{"compound": "Hf1 Si1 Ti1", "space_group": "P6̄2m", "method": "PET-OMat-S (machine-learned potential)", "bulk elastic modulus [GPa]": 138}
{"compound": "Ag5 Pd1 Sn2", "space_group": "I4/mmm", "method": "PET-OMAD-S (machine-learned potential)", "bulk elastic modulus [GPa]": 102}
{"compound": "Ag3Cu5", "space_group": "Cmmm", "method": "EAM (force field)", "bulk elastic modulus [GPa]": 111}
{"compound": "Cd1 Se1 Sn1 Te1", "space_group": "P4mm", "method": "DFT-PBEsol", "bulk elastic modulus [GPa]": 46}
{"compound": "Al1 Nb1 Ni1 Ru1", "space_group": "I4̄m2", "method": "DFT-PBEsol", "bulk elastic modulus [GPa]": 217}
{"compound": "Ge1 Hf4 Ni1", "space_group": "I422", "method": "DFT-PBEsol", "bulk elastic modulus [GPa]": 138}
{"compound": "Al4 Ge3 In1 La2", "space_group": "Amm2", "method": "DFT-PBEsol", "bulk elastic modulus [GPa]": 71}
{"compound": "Ba3 In1 N3", "space_group": "P6₃/m", "method": "DFT-PBEsol", "bulk elastic modulus [GPa]": 55}
{"compound": "Al3 Hg3 O2 S1 Sb3", "space_group": "Cm", "method": "SevenNet-l3i5 (machine-learned potential)", "bulk elastic modulus [GPa]": 40}
{"compound": "Hf1 Rh2 Zn1", "space_group": "Pmmm", "method": "DFT-HSE06", "bulk elastic modulus [GPa]": 187}
{"compound": "ZrIrRhNi", "space_group": "Pmmm", "method": "DFT-PBEsol", "bulk elastic modulus [GPa]": 240}
{"compound": "As2 Se1 Te2", "space_group": "Immm", "method": "DFT-PBEsol", "bulk elastic modulus [GPa]": 50}
{"compound": "YHfNbO6", "space_group": "P-31c", "method": "SevenNet-0 (machine-learned potential)", "bulk elastic modulus [GPa]": 140}
{"compound": "Pd7 V1", "space_group": "I4/mmm", "method": "GFN1-xTB (tight binding)", "bulk elastic modulus [GPa]": 144}
{"compound": "Cl3 Cs2 Tl1", "space_group": "Immm", "method": "MACE-MPA-0 (machine-learned potential)", "bulk elastic modulus [GPa]": 14}
{"compound": "Cd2 La3 Zn1", "space_group": "P4/mmm", "method": "PET-MAD-S 1.6 (machine-learned potential)", "bulk elastic modulus [GPa]": 45}